Boltzmann equation in the hybrid HSE06 gives BaNiO3 (No. 185) (temperature: 300) a phonon thermal conductivity κph in the direction where it is lowest, from the Boltzmann equation with HSE06 at room temperature of 2.27 W/m·K, a highest-to-lowest directional ratio of lattice thermal conductivity κl at room temperature obtained by solving the BTE with HSE06 of 15.55, a mean ratio of phonon linewidth to phonon frequency at room temperature from the Boltzmann equation with HSE06 force constants of 1.41 % and a relative coherence contribution to the lattice thermal conductivity at room temperature (BTE, HSE06) of 6.51 %.